Compound & Symmetry & System & Theory & Remark & Energy of substitution [eV] \\
\hline
LiAgAl$_{2}$S$_{4}$ & I$\bar{4}$ & $\mathrm{Sb_{S}}$, 1/16 substitution & DFT (r2SCAN) & - & 3.40 \\
pyrochlore iridate Y$_{2}$Ir$_{2}$O$_{7}$ & - & $\mathrm{P_{O}}$ (next to 2 Ir), 1/28 substitution & hybrid DFT (HSE06) & doubtful: the run may have ended in a false, metastable or unconverged electronic or spin state & 4.02 \\
Hf$_{4}$GaSnN$_{2}$ & P$\bar{6}$m2 & $\mathrm{Nb_{Hf}}$ (site 2 of 2), 1/16 substitution & DFT (r2SCAN) & - & 0.86 \\
geikielite (MgTiO$_{3}$) & - & $\mathrm{Sr_{Mg}}$, 1/14 substitution & DFT (r2SCAN) & doubtful: two programs disagree under PBEsol & 0.69 \\